Task: estimate the r²SCAN+rVV10 result for the W_3 cluster on α-cristobalite SiO2(101) with 4.9 Si-CH3 groups per nm² (adsorption only, no surface reaction) (remark: this method missed its lab check; rests on an intact structure that is metastable against reacting with the surface; the flat form isn't level).
Answer: energy of the heaped or upright form less the flat-lying form -0.34 eV